Simulation summary

compound, symmetry, case, theory, remark, Sc 2p core-level shift with respect to Sc_Al in the 0 charge state [eV]
wurtzite AlN, P63mc, "Be on Al's site next to Sc on Al's site, charge -1, atom: Sc with 5 N at 2.01 to 2.82 Å, part of the defect", HSE06 ΔSCF on r2SCAN geometries, "such values missed their lab check, which had only other elements", -0.59